{"compound": "K3AuGe4", "space_group": "Pmmn", "method": "r2SCAN + SOC", "remark": "The undoped crystal's own electrons and holes change the coefficient by 10 μV/K or more up to 10¹⁸ per cm³ at 900 K, and the second set's often at heavier doping and lower temperature too. Those values hang on the gap, and on giving electrons and holes the same relaxation time. r2SCAN usually makes a gap too narrow. HSE06 gives these bands a gap of 1.13 eV", "Seebeck coefficient along a at zero doping and T = 600 K [μV K⁻¹]": -475, "Seebeck coefficient along a at zero doping and T = 900 K [μV K⁻¹]": -322, "intrinsic b-axis thermopower at 600 K [μV K⁻¹]": -869, "intrinsic b-axis thermopower at 900 K [μV K⁻¹]": -622, "undoped c-axis Seebeck coefficient at 600 K [μV K⁻¹]": 328, "undoped c-axis Seebeck coefficient at 900 K [μV K⁻¹]": 252}